Computed values

diamond cubic Si in Fd-3m, vanadium (V, which isn't a vacancy) on Si's site, charge 0, spin 1/2, about D2d symmetry, nucleus: V with 4 Si at 2.45 to 2.46 Å, part of the defect and with the most spin
functional: DFT-HSE06
remark: the ground state is unsure; sensitive to the k-mesh
N↑ − N↓ in the atom's Voronoi cell: 1.682 electrons
net s-electron spin within the atom's projector augmented-wave sphere: 0.020 electrons
local p-channel spin population (PAW-sphere projection): -0.021 electrons
integrated d spin density inside the atomic PAW sphere: 1.574 electrons

4H-silicon carbide in P63mc, V(Si)–Cl(C) complex, 4H polytype, charge +2, spin 3/2, on the hexagonal site of Si and the quasi-cubic site of C, about Cs symmetry, nucleus: Si with 4 C at 1.85 to 1.89 Å, 1.85 Å from the atom with the most spin, mean of 2 alike
functional: r2SCAN on HSE06 geometries
remark: a state with opposed spins is lower; the ground state is unsure
N↑ − N↓ in the atom's Voronoi cell: 0.006 electrons